Formula	Space group	System	Method	Remark	Result
HfTaCr₄	#216	-	r²SCAN	-	calculated band gap 0.0 eV
BaBiN₃	#221	-	r2SCAN+SOC	-	enthalpy of formation 0.9 eV per atom
TiNb	P-3m1	4 + 4 superlattice	HSE06	-	DOS within ~0.4 eV of EF 0.937 states/eV per atom
Te₂Se	-	isolated sheet, bilayer, parallel stacking, Te over Se	mTASK	doubtful	IP 5.6 eV